{"formula": "the aqueous cleavage of the Si-Si bond of SiF-Si at a corner of a ten-atom cage cut from silicon and capped with H, as on a (111) face (a cluster model of silicon) by water (helped by H3PO4)", "case": "3 further explicit waters, etchant at 1 mol/L, an alternative to the lowest path found, associative path", "xc": "r2SCAN-D4/SMD//B3LYP-D4", "remark": "this method missed its lab check; rough, as a constrained structure stands in for a saddle", "Gibbs energy barrier at 25 °C (largest rise from the reactants or any minimum reached first) [kJ/mol]": 104.7}
{"formula": "corundum (Al2O3)", "case": "Ge-N pair (GeAl–NO), charge -1, spin 1/2, about C1 symmetry, nucleus: Al with 6 O at 1.82 to 1.99 Å, 3.59 Å from the atom with the most spin", "xc": "HSE06", "remark": "this charge is never the stable one; the isotropic part lacks core polarization", "isotropic ²⁷Al hyperfine coupling a [MHz]": 8.67, "axial ²⁷Al hyperfine coupling b (A∥ = a + 2b) [MHz]": 0.67}
{"formula": "O vacancy holding two H in amorphous In-Ga-Zn oxide (In:Ga:Zn = 3:1:2)", "xc": "r2SCAN", "remark": "a learned potential made the glass; not checked against measurements", "standard deviation over sites of the lowest single-hop barrier (charge 0, H moves among the metals) [eV]": 0.30}
{"formula": "4H-SiC", "sg": "P63mc", "case": "Ge on Si's site next to Ti on Si's site, 4H polytype, charge 0, on the Si site with 4 C at 1.89 to 1.90 Å and the Si site with 4 C at 1.88 to 1.89 Å, atom: Ge with 4 C at 1.95 to 1.97 Å, part of the defect", "xc": "PBEsol ΔSCF on r2SCAN geometries", "remark": "such values missed their lab check", "core-level Ge 2p binding-energy shift (relative to Ge on Si's site at charge 0) [eV]": 0.01}
{"formula": "In-Ga-O in the amorphous phase (In:Ga at. ratio 2:1)", "case": "O atom (bonded to 1 In and 2 Ga; 2.75 Å from the defect) at an O vacancy holding one H (charge +1; as H on metal; the missing O was bonded to 1 In and 2 Ga; nearest metals Ga at 1.8 Å, Ga at 2.0 Å, In at 2.6 Å, In at 3.3 Å and In at 3.3 Å)", "xc": "LAK on r2SCAN geometries", "remark": "such values missed their lab check; a learned potential made the glass", "quadrupole coupling C_Q of ¹⁷O [MHz]": 5.07}
{"formula": "dissociation of adsorbed AlH(CH3)2 into adsorbed AlH(CH3) and CH3 on the Al/Ir-terminated IrAl(110) surface bearing 2.9 PF3 per nm²", "case": "in-plane cell area 1.02 nm²", "xc": "optB88-vdW//rev-vdW-DF2", "remark": "this method puts whole depositions too far uphill; a bond is so stretched that an adsorbate may be little more than its pieces", "reaction energy (each species adsorbed separately) [eV]": -0.29}
{"formula": "gaseous Cr(acac)", "case": "name: (acetylacetonato)chromium", "xc": "binary-encounter-Bethe (BEB) theory on G0W0 levels//ωB97X-D3(BJ)", "remark": "not checked against measurements", "electron-impact ionization rate coefficient (Maxwellian electrons, kT = 2 eV) [m³/s]": 1.3e-15, "electron-impact ionization rate coefficient (Maxwellian electrons, kT = 3 eV) [m³/s]": 6.9e-15, "electron-impact ionization rate coefficient (Maxwellian electrons, kT = 5 eV) [m³/s]": 3.4e-14, "electron-impact ionization rate coefficient (Maxwellian electrons, kT = 10 eV) [m³/s]": 1.6e-13}
{"formula": "C", "sg": "Fd-3m", "case": "Ge on C's site next to O on C's site, charge +1, spin 1/2, about Cs symmetry", "xc": "HSE06", "net spin on all the C atoms [electrons]": 0.90, "net spin on all the Ge atoms [electrons]": 0.01, "net spin on all the O atoms [electrons]": 0.09}
{"formula": "MgAl2O4 (amorphous)", "case": "one Ar atom, at one cell's bottleneck, in a ring of 4 Al, 1 Mg and 5 O atoms, centred 1.57 Å from the nearest atom of the undisturbed glass, closest contact Ar to O 2.48 Å", "xc": "rev-vdW-DF2 on r2SCAN+rVV10 geometries", "remark": "not checked against measurements; a learned potential made the glass; bonds of the glass change; a lower path may be missing", "barrier to permeation (highest point of the easiest path through the glass, relative to the free gas) [eV]": 4.23, "barrier to diffusion (highest point of the easiest path through the glass, relative to the lowest site) [eV]": 3.58}
{"formula": "gaseous Mg(NHMe)(NEtMe)", "case": "name: (ethylmethylamido)(methylamido)magnesium", "xc": "ωB97M-V//ωB97X-D3(BJ)", "N 2p share of the orbital emptied by vertical ionization [%]": 77, "H 1s share of the orbital emptied by vertical ionization [%]": 19, "root-mean-square radius of the orbital emptied by vertical ionization [Å]": 1.5}
{"formula": "amorphous In-Zn oxide (In:Zn = 5:1)", "case": "O atom (bonded to 4 In; to 3 In without the defect; 3.34 Å from the defect) at an O vacancy (charge +2; the missing O was bonded to 3 In and 1 Zn; nearest metals Zn at 2.1 Å, In at 2.4 Å, In at 2.5 Å, In at 2.6 Å and In at 3.1 Å)", "xc": "HSE06 on r2SCAN geometries", "remark": "such values missed their lab check; a learned potential made the glass", "quadrupole coupling C_Q of ¹⁷O [MHz]": 1.98}
{"formula": "amorphous InGaZnO_x (In/Ga/Zn molar ratio 2/1/2)", "case": "In atom (neighbours O at 2.04, 2.09, 2.09 and 2.10 Å; nearest metal Zn at 3.18 Å), defect-free, melt-quenched sample 5", "xc": "HSE06 ΔSCF on r2SCAN geometries", "remark": "not checked against measurements; a learned potential made the glass", "core-level In 3d binding-energy shift (relative to its element's mean in the defect-free film) [eV]": 0.51}
{"formula": "reaction Ru(hfac)2(CO)2* → Ru(hfac)(CO)2* + hfac* on Ru(0001) precovered with 5.0 O per nm²", "case": "1.59 nm² cell, hfac: hexafluoroacetylacetonate", "xc": "harmonic transition-state theory on RPBE//rev-vdW-DF2", "remark": "the barrier may be too high, as the path starts above the reactants' lowest state; any barrier to entering the layer is left out; DFT didn't follow the whole path; may be too fast, as any rise to the separated fragments isn't counted", "log10 of the reaction probability per collision from the gas (300 °C, if the layer doesn't block it)": -30.2}
{"formula": "transition state for gas-phase ligand exchange between BHCl2 and SiH4 to give BH2Cl and SiH3Cl", "case": "singlet reaction channel", "xc": "ωB97X-D3(BJ)", "B-Cl distance (breaking bond) [Å]": 1.94, "B-Cl Mayer bond order (breaking bond)": 0.79, "Si-H distance (breaking bond) [Å]": 1.79, "Si-H Mayer bond order (breaking bond)": 0.35, "B-H distance (forming bond) [Å]": 1.26, "B-H Mayer bond order (forming bond)": 0.61}
{"formula": "HfO2", "sg": "Pca21", "case": "C on O's site, on the O site with 3 Hf neighbours at a mean 2.10 Å, net spin 1 μB at charge +1 and 0 μB at charge 0, in a metastable form at charge +1", "xc": "r2SCAN", "remark": "such energies were too low in their lab check", "vertical emission energy if radiative (electron capture at charge +1) [eV]": 1.61, "vertical photoionization energy (electron release from charge 0) [eV]": 3.78, "vertical emission energy if radiative (hole capture at charge 0) [eV]": 1.15, "vertical photoionization energy (hole release from charge +1) [eV]": 3.33}
{"formula": "(101) surface of α-cristobalite SiO2 with 4.9 Q³ silanols per nm²", "case": "reaction O-AlEt2* + H2O2 → O-AlEt(OOH)* + C2H6 (co-reactant's ligand exchange; following O-H* + AlEt3 → O-AlEt2* + C2H6; the grafted Al is bonded to one O and one OH of the surface), in-plane supercell area of 1.63 nm²", "xc": "transition-state theory on HSE06-D3(BJ)//r2SCAN+rVV10", "remark": "r2SCAN+rVV10 missed its lab check on barriers", "log10 of the rate of crossing the barrier in s⁻¹ (from the gas at 1 Torr, per free site, 100 °C)": 2.2, "log10 of the rate of crossing the barrier in s⁻¹ (from the gas at 1 Torr, per free site, 200 °C)": 1.8, "log10 of the rate of crossing the barrier in s⁻¹ (from the gas at 1 Torr, per free site, 300 °C)": 1.5, "log10 of the rate of crossing the barrier in s⁻¹ (from the gas at 1 Torr, per free site, 400 °C)": 1.4, "log10 of the rate constant of crossing the barrier in s⁻¹ (from the adsorbed state, 100 °C)": 3.2, "log10 of the rate constant of crossing the barrier in s⁻¹ (from the adsorbed state, 200 °C)": 5.2}
{"formula": "gas-phase dissociation Ir(iPr-amd)(C2H4)⁻ → Ir(C2H4)⁻ + iPr-amd", "case": "iPr-amd: N,N'-diisopropylacetamidinato", "xc": "ωB97M-V//ωB97X-D3(BJ)", "remark": "not checked against measurements; a ground state's spin is unsure; spin-contaminated", "dissociation energy at 0 K [eV]": 4.36}
{"formula": "H* on Al-terminated RuAl(100) pre-covered with 14.9 H nm⁻²", "case": "in-plane cell area 1.07 nm²", "xc": "RPBE//rev-vdW-DF2", "remark": "the same calculation in rev-vdW-DF2 missed its lab check on clean surfaces", "formation energy (against H2(g)) [eV]": -0.15, "change in adsorption energy from the clean surface (positive if weaker) [eV]": 0.01}
{"formula": "N on O's site near the interface of amorphous Al2O3 on amorphous InGaZnO4", "case": "6.6 Å into the amorphous InGaZnO4 from interface 2, at a site bonded to 2 Ga + 1 In + 1 Zn", "xc": "HSE06", "remark": "one site in one model; one charge is only metastable; the glass itself may hold the carrier; includes a wider rearrangement of the stack; not converged with the cell's size; an unsure charge correction; this method missed its lab check", "transition level above valence band of amorphous InGaZnO4 (+4/+3) [eV]": 2.74, "transition level below conduction band of amorphous InGaZnO4 (+4/+3) [eV]": -0.12, "transition level above valence band of amorphous Al2O3 (+4/+3) [eV]": 2.68, "transition level below conduction band of amorphous Al2O3 (+4/+3) [eV]": 2.76}
{"formula": "Ga vacancy with added H near the interface of amorphous SiO2 on β-Ga2O3(-201)", "case": "site 2.5 Å deep in the β-Ga2O3 layer from interface 1", "xc": "HISS", "remark": "one site in one model; a metastable level in HSE06; includes a wider rearrangement of the stack; the same calculation in HSE06 missed its lab check", "transition level above valence band of β-Ga2O3 (0/-1) [eV]": 3.31}
{"formula": "bare Ir(111)", "case": "band of the rock of CH3 bonded to Al and Ir (the lower in wavenumber of 2 such; one mode per cell) at the reacting site before the step Cl* + AlMe2* → AlMe2Cl (earlier: AlMe2Cl monomer dissociates at its bond to Cl), 1.0 nm² cell", "xc": "PBEsol", "remark": "not checked against measurements", "infrared intensity (per cell, field normal to the surface) [km/mol]": 23}
{"formula": "F_i defect in amorphous In-Ga-Zn oxide, cation ratio In:Ga:Zn = 2:2:1", "case": "mean over 4 sites with 3 In around the defect's anion", "xc": "HSE06", "remark": "a learned potential made the glass; not checked against measurements; a lower hop is often missed; one hop doesn't show how mobile it is", "lowest single-hop barrier (charge -1, F moves to another place) [eV]": 0.78}
{"formula": "wurtzite ZnO", "case": "Ag-H pair (Ag_Zn–H_i), q = +1, S = 1/2, approximate Cs symmetry", "xc": "r2SCAN on HSE06 geometries", "remark": "sensitive to the k-mesh", "net spin on all the Ag atoms [electrons]": 0.33, "net spin on all the H atoms [electrons]": -0.01, "net spin on all the O atoms [electrons]": 0.62, "net spin on all the Zn atoms [electrons]": 0.06}
{"formula": "gas-phase dissociation Mg(SiMe3)2⁺ → Mg(SiMe3)⁺ + SiMe3", "xc": "ωB97M-V//ωB97X-D3(BJ)", "remark": "not checked against measurements", "dissociation energy at 0 K [eV]": 1.39}